Simulation summary

When MgPd4Al3 (P4/mmm, #123) is calculated with r2SCAN, the nearest neighbours (Pd–Al) is 2.63 Å and the nearest neighbours (Mg–Pd) is 2.70 Å.